[MGGAC] Ba2ZnO3 (Immm), -1% uniaxial strain along [100]: mean electron mass = 0.62 electron masses
[optB88-vdW] AsFCl2 (No. 8): mean electron mass = 0.97 electron masses
[r2SCAN meta-GGA] NaRa2ReO6 (No. 225): mean electron mass = 0.99 electron masses
[r2SCAN+D3(BJ)] C12H10As2Te2 (No. 1): mean electron mass = 2.16 electron masses
[PBEsol+D3(BJ)] Cu2CdSiTe4 (No. 40), +4.5% shear, axes [100] and [010]: mean electron mass = 0.08 electron masses
[HSE06+D3] C7H8N4Te (P21), -3% biaxial strain in the (010) plane, other dimensions held: mean electron mass = 4.13 electron masses
[TASK] CsAuSe2 (No. 127), under 2 GPa pressure: mean electron mass = 0.62 electron masses
[HSEsol] lithium aluminum diselenide (No. 122): mean electron mass = 0.39 electron masses
[r2SCAN meta-GGA] silver aluminum ditelluride (No. 122), biaxial ε∥ = -3%, (100) plane: mean electron mass = 0.14 electron masses
[DFT (PBEsol)] ordered CdPbSe0.5Te1.5 (No. 38): mean electron mass = 0.26 electron masses
[DFT-LDA] HgPb4SSe4 (No. 160): mean electron mass = 0.13 electron masses
[r2SCAN+D3(BJ)] C10H6Cl2N2S2 (P-1), at 1 GPa: mean electron mass = 0.85 electron masses
[rev-vdW-DF2] ordered Ga0.625Al0.375Se0.625S0.375 (No. 156), under 6 GPa pressure (remark: doubtful): mean electron mass = 0.43 electron masses
[PBEsol+D3(BJ)] GaAlPAs (P3m1), -1.5% biaxial strain in the (0001) plane: mean electron mass = 0.25 electron masses
[DFT (PBEsol)] NaHg2GaS4 (No. 40): mean electron mass = 0.07 electron masses
[mBJ] carbon dioxide-III (No. 64): mean electron mass = 2.34 electron masses
[r2SCAN+D3(BJ)] C6H4BrNO (No. 4), under 2 GPa pressure (remark: doubtful): mean electron mass = 5.07 electron masses
[r2SCAN meta-GGA] Lu2Al3P3S3 (No. 25): mean electron mass = 0.42 electron masses
[TASK] RaAgSF (No. 129), ε_[001] = -1.5%, uniaxial: mean electron mass = 0.41 electron masses
[HSEsol] C10H14N4NiO10 (No. 2) (remark: doubtful): mean electron mass = 6.02 electron masses
[TASK] CsRbSnF6 (No. 149): mean electron mass = 1.10 electron masses
[r2SCAN+D4] ordered Ga0.25Al0.75N (No. 12): mean electron mass = 0.40 electron masses
[rev-vdW-DF2] BiAs7S12 (No. 6): mean electron mass = 0.37 electron masses
[DFT-LDA] Kr (P63/mmc), at 4 GPa: mean electron mass = 0.33 electron masses [experimental value: Kr (solid, Fm-3m) at ambient pressure: electron mass = 0.5 m_e (from Wannier series of methyl iodide impurity, impurity absorption spectra)]